{"formula": "(2×2)-O/Ru(0001) (0.25 ML, hcp hollow)", "case": "surface Ru atom (bonded to 9 Ru, and to N of the adsorbate; 1.1 Å below the adsorbate-free surface's top heavy atom; one of 2 alike) beside intact adsorbed Mo(NtBu)2(NMe2)2, adsorption density 0.57 nm⁻²", "xc": "r2SCAN ΔSCF on r2SCAN+rVV10 geometries", "remark": "its lab check passed, but had no case like this", "Ru 3d5/2 BE (vs. EF, one-point calibration to experiment) [eV]": 279.68, "ΔBE(Ru 3d5/2) vs. the substrate peak [eV]": -0.31, "initial-state contribution to the Ru 3d5/2 core-level shift relative to the substrate peak [eV]": -0.26, "Ru 3d5/2 core-level shift from the substrate line (final-state part only) [eV]": -0.05}